Simulation summary

Calculations on Rb4Br3F (space group Pm-3m) with revPBE yield a ΔHf of -2.17 eV per atom.
Calculations on SiTaC2 (space group R-3m) with PET-MAD-S 1.6 (machine-learned potential) yield a ΔHf of 0.15 eV per atom.
Calculations on CdInGaTe4 (space group I-4) with DFT-PBEsol yield a ΔHf of -0.32 eV per atom.
With MACE-MPA-0 (machine-learned potential), we obtain for Cd3Pb (space group Pm-3m) a ΔHf of 0.05 eV per atom.
Calculations on AlBP2 (space group P-4m2) with DFT-r2SCAN yield a ΔHf of -0.34 eV per atom.
With DFT-PBEsol, we obtain for Ta2NbN3 (space group R32) a ΔHf of -1.37 eV per atom.
With DFT-r2SCAN, we obtain for AgNiSn2 (space group P-3m1) a ΔHf of -0.06 eV per atom.
With DFT (LDA), we obtain for ordered Zr0.5Hf0.5C (space group P4/mmm) a ΔHf of -0.99 eV per atom.
Calculations on Cr3Si-type V3Pt with DFT (LDA) yield a ΔHf of -0.46 eV per atom.
Calculations on SbAl3As4 (space group P-43m) with DFT-PBEsol yield a ΔHf of -0.14 eV per atom.
Calculations on AuCd-type MoPt with TPSS (remark: doubtful: it includes the strain energy of another functional's geometry) yield a ΔHf of -0.33 eV per atom.
Calculations on PdAuSnSb (space group P3m1) with PET-OMAD-S (machine-learned potential) yield a ΔHf of -0.33 eV per atom.
Calculations on TaNb2CN2 (space group P3m1) with DFT-PBEsol yield a ΔHf of -1.00 eV per atom.
With DFT-PBEsol, we obtain for CoAgAl2 (space group Fm-3m) a ΔHf of -0.21 eV per atom.
Calculations on W2IrCu (space group Pmm2) with DFT-r2SCAN yield a ΔHf of 0.02 eV per atom.
Calculations on Zr4CN3 (space group Pm-3m) with DFT-PBE (remark: doubtful: it includes the strain energy of another functional's geometry) yield a ΔHf of -1.74 eV per atom.
Calculations on 211 MAX phase Nb2AlC with SevenNet-0 (machine-learned potential) yield a ΔHf of -0.56 eV per atom.
Calculations on TaIrCo2 (space group P4/mmm) with optB88-vdW yield a ΔHf of -0.42 eV per atom.
In experiments on ZnSe (F-43m), the formation enthalpy is -163 kJ/mol. With PW91, we obtain for zincblende ZnSe a ΔHf of -0.73 eV per atom.
Calculations on ordered Sc0.5Ga0.5N (space group P-4m2) with DFT-PBEsol yield a ΔHf of -1.08 eV per atom.
Calculations on Hf2TiC3 (space group P-3m1) with vdW-DF-cx yield a ΔHf of -1.01 eV per atom.
Calculations on TiTa3Al2C2 (space group P3m1) with DFT-PBEsol yield a ΔHf of -0.65 eV per atom.
With MACE-MPA-0 (machine-learned potential), we obtain for VNbCB (space group R3m) a ΔHf of -0.50 eV per atom.
Calculations on GeC7 (space group P-43m) with DFT-PBE yield a ΔHf of 0.72 eV per atom.